## AuAlSeS (space group No. 8)
DFT-r2SCAN results
remark: doubtful
directionally averaged hole effective mass (harmonic mean): 0.587 m₀

## SiAsS (space group No. 2), freestanding sheet, 1 layer
r2SCAN+D3(BJ) results
directionally averaged hole effective mass (harmonic mean): 1.400 m₀

## MgMn2O8 (space group P-3m1), sheet, 2 layers
r2SCAN+D3(BJ) results
remark: doubtful
directionally averaged hole effective mass (harmonic mean): 2.117 m₀

## CuAgZnBr4 (space group P222)
DFT-PBEsol results
directionally averaged hole effective mass (harmonic mean): 0.925 m₀
polycrystalline shear modulus in the Voigt-Reuss-Hill approximation: 6.94 GPa
VRH-averaged elastic modulus E: 18.82 GPa
ω_max(Γ) of the simulation cell: 211.4 cm-1
excess enthalpy over a mechanical mixture of P-42m Cu2ZnBr4 and P-42m Ag2ZnBr4: 3.106 meV per atom
polycrystalline Poisson's ratio ν (Hill average): 0.356

## Sr4As2ClBr (space group No. 10)
DFT-r2SCAN results
directionally averaged hole effective mass (harmonic mean): 0.716 m₀
polycrystalline shear modulus in the Voigt-Reuss-Hill approximation: 19.23 GPa
VRH-averaged elastic modulus E: 47.76 GPa
polycrystalline Poisson's ratio ν (Hill average): 0.242
speed of sound (longitudinal, polycrystalline): 3.779 km s⁻¹
shear sound speed (polycrystalline): 2.206 km s⁻¹

## In2Ga4Te3Se3 (space group No. 8)
DFT (LDA) results
directionally averaged hole effective mass (harmonic mean): 0.340 m₀

## ScIn3Ga4O12 (space group C2/m)
r2SCAN+D3(BJ) results
remark: doubtful
directionally averaged hole effective mass (harmonic mean): 3.234 m₀

## Ca2BiF (space group No. 14)
DFT-r2SCAN results
directionally averaged hole effective mass (harmonic mean): 0.333 m₀

## YSc2Al2N5 (space group No. 12)
DFT (LDA) results
directionally averaged hole effective mass (harmonic mean): 0.458 m₀

## Tl3In2I5 (space group No. 12)
DFT-r2SCAN results
remark: doubtful
directionally averaged hole effective mass (harmonic mean): 0.405 m₀

## CsKNaP (space group P-3m1)
HLE16 results
directionally averaged hole effective mass (harmonic mean): 1.614 m₀

## HfTeSe4 (space group No. 10), freestanding sheet, 2 layers
rVV10 results
remark: doubtful
directionally averaged hole effective mass (harmonic mean): 0.384 m₀

## Y2Sc2Cu4O4TeSe3 (space group No. 107)
MS0 results
remark: doubtful
directionally averaged hole effective mass (harmonic mean): 0.618 m₀

## Zn2Ta3NbN8 (space group No. 166)
mBEEF results
directionally averaged hole effective mass (harmonic mean): 0.298 m₀

## MgCd3AsSe2I (space group P1)
DFT-r2SCAN results
directionally averaged hole effective mass (harmonic mean): 0.578 m₀
excess enthalpy over a mechanical mixture of I-4 Cd4AsSe2I and I-4 Mg4AsSe2I: -4.849 meV per atom

## Ba2Ge2AsP3 (space group No. 5)
DFT-r2SCAN results
directionally averaged hole effective mass (harmonic mean): 0.376 m₀
polycrystalline shear modulus in the Voigt-Reuss-Hill approximation: 23.82 GPa
VRH-averaged elastic modulus E: 61.57 GPa
excess enthalpy over a mechanical mixture of I-42d BaGeP2 and I-42d BaGeAs2: 1.822 meV per atom
polycrystalline Poisson's ratio ν (Hill average): 0.292
speed of sound (longitudinal, polycrystalline): 4.205 km s⁻¹

## BaSrCa2Sn2 (space group No. 31)
DFT-r2SCAN results
directionally averaged hole effective mass (harmonic mean): 0.414 m₀
excess enthalpy over a mechanical mixture of Pnma BaCaSn and Pnma SrCaSn: 3.895 meV per atom

## InAl4P3Sb2 (space group R3m)
r2SCAN+SOC results
directionally averaged hole effective mass (harmonic mean): 0.237 m₀

## In3Al2AsSb4 (space group No. 5)
DFT-PBEsol results
remark: doubtful: the gap is so narrow that the bands may be inverted
directionally averaged hole effective mass (harmonic mean): 0.056 m₀

## RhClI2 (space group C2/m)
DFT (LDA) results
remark: doubtful
directionally averaged hole effective mass (harmonic mean): 2.338 m₀

## LiAgPbMnCl6 (space group No. 146)
r2SCAN+rVV10 results
directionally averaged hole effective mass (harmonic mean): 1.036 m₀
highest spin moment of any atom: 4.552 μ_B
excess enthalpy over a mechanical mixture of R-3 Ag2PbMnCl6 and R-3 Li2PbMnCl6: 2.688 meV per atom

## SrCu2Se2 (space group No. 164)
DFT-PBEsol results
directionally averaged hole effective mass (harmonic mean): 0.183 m₀

## PtS2 (space group No. 166), freestanding sheet, 2 layers
TASK results
directionally averaged hole effective mass (harmonic mean): 0.947 m₀

## USeO5 (space group No. 11), freestanding sheet, 2 layers
rVV10 results
directionally averaged hole effective mass (harmonic mean): 4.704 m₀

## Mg4La4N4SO3 (space group No. 8)
DFT-r2SCAN results
remark: doubtful
directionally averaged hole effective mass (harmonic mean): 1.785 m₀

## W4MoS6Te4 (space group No. 8)
r2SCAN+D3(BJ) results
directionally averaged hole effective mass (harmonic mean): 1.002 m₀

## HfSnS4 (space group No. 74)
optB88-vdW results
remark: doubtful: the gap is so narrow that the bands may be inverted
directionally averaged hole effective mass (harmonic mean): 0.696 m₀

## SrCa5S6 (space group No. 12)
DFT-r2SCAN results
directionally averaged hole effective mass (harmonic mean): 0.531 m₀

## GaSO3H (space group No. 2)
DFT-PBEsol results
remark: doubtful
directionally averaged hole effective mass (harmonic mean): 3.469 m₀

## K2Li2HfSe4 (space group C2/m)
OFR2 results
remark: doubtful
directionally averaged hole effective mass (harmonic mean): 0.592 m₀

## Zr2Pt2GaSb (space group No. 122)
DFT-PBEsol results
directionally averaged hole effective mass (harmonic mean): 0.630 m₀

## AlInGa2O6 (space group P31)
DFT-PBEsol results
remark: doubtful
directionally averaged hole effective mass (harmonic mean): 5.493 m₀